{"compound": "Cu4NbRu", "space_group": "F-43m", "method": "DFT (r2SCAN)", "remark": "without LO-TO splitting", "highest phonon wavenumber at q = 0 (without LO–TO splitting) [1/cm]": 393}
{"compound": "GaZn2Zr", "space_group": "I4/mmm", "system": "cell parameters taken from ZrGaAl2", "method": "DFT (PBEsol)", "remark": "without LO-TO splitting", "highest phonon wavenumber at q = 0 (without LO–TO splitting) [1/cm]": 235}